Calculated properties

huntite-type SmGa3(BO3)4
functional: r²SCAN
energy of formation: -2.6 eV per atom